| formula | case | functional | remark | result |
|---|---|---|---|---|
| amorphous In-Ga-Zn oxide (In:Ga:Zn = 3:1:1) | O atom (bonded to 2 In and 2 Zn at 1.89 to 2.19 Å), defect-free, quenched sample 7 | HSE06 on r2SCAN geometries | such values missed their lab check; a learned potential made the glass | ¹⁷O quadrupolar coupling constant C_Q -1.60 MHz |
| amorphous In-Ga oxide (In:Ga = 1:5) | O atom (bonded to 1 In and 2 Ga; 1.79 Å from the defect) at interstitial H (charge -1; as a hydroxyl; nearest metals Ga at 2.4 Å, In at 2.6 Å, Ga at 2.7 Å, Ga at 2.9 Å and Ga at 2.9 Å) | LAK on r2SCAN geometries | such values missed their lab check; a learned potential made the glass; metals trap two of the electrons, and in HSE06 such forms are almost never as stable as charge +1 | ¹⁷O quadrupolar coupling constant C_Q -3.47 MHz |
| amorphous Ga-Zn oxide (Ga:Zn = 2:1) | O atom (bonded to 2 Ga and 1 Zn; 2.62 Å from the defect) at interstitial H (charge -1; as H on metal; nearest metals Zn at 1.7 Å, Ga at 1.7 Å, Ga at 3.2 Å, Ga at 3.3 Å and Ga at 3.4 Å) | r²SCAN | such values missed their lab check; a learned potential made the glass; usually not the lowest form at this charge; includes a lasting rearrangement of the glass | ¹⁷O quadrupolar coupling constant C_Q 5.59 MHz; EFG asymmetry parameter η 0.37 |
| a-InGaO (In:Ga = 1:1) | O atom (bonded to 1 In and 2 Ga at 1.84 to 2.14 Å), melt-quench model no. 8, without defects | r²SCAN | such values missed their lab check; a learned potential made the glass | ¹⁷O quadrupolar coupling constant C_Q 5.22 MHz; EFG asymmetry parameter η 0.36 |
| a-InGaO (In:Ga = 2:1) | O atom (bonded to 3 In and 2 Ga; 3.36 Å from the defect) at an O vacancy (charge 0; the missing O was bonded to 2 In and 2 Ga; nearest metals Ga at 1.6 Å, Ga at 1.7 Å, In at 2.6 Å, In at 2.8 Å and Ga at 3.4 Å) | LAK on r2SCAN geometries | such values missed their lab check; a learned potential made the glass; includes a lasting rearrangement of the glass | ¹⁷O quadrupolar coupling constant C_Q 2.07 MHz |
| InGaZnO4 in the amorphous state | O atom (bonded to 2 In, 1 Ga and 1 Zn; 3.65 Å from the defect) at an O vacancy holding one H (charge -1; as H on metal; the missing O was bonded to 1 In, 1 Ga and 1 Zn; nearest metals Ga at 1.7 Å, Zn at 1.7 Å, In at 2.4 Å, Ga at 2.6 Å and In at 2.9 Å) | LAK on r2SCAN geometries | such values missed their lab check; a learned potential made the glass; it may ionize in a larger cell; metals trap two of the electrons, and in HSE06 such forms are almost never as stable as charge +1 | ¹⁷O quadrupolar coupling constant C_Q 1.15 MHz |
| a-InGaO (In:Ga = 1:2) | O atom (bonded to 3 Ga at 1.84 to 2.11 Å), melt-quench model no. 7, without defects | HSE06 on r2SCAN geometries | such values missed their lab check; a learned potential made the glass | ¹⁷O quadrupolar coupling constant C_Q 4.66 MHz |
| amorphous In-Ga-Zn oxide (In:Ga:Zn = 2:3:1) | O atom (bonded to 1 In and 2 Ga at 1.81 to 2.16 Å), defect-free, quenched sample 4 | r²SCAN | such values missed their lab check; a learned potential made the glass | ¹⁷O quadrupolar coupling constant C_Q 4.17 MHz; EFG asymmetry parameter η 0.62 |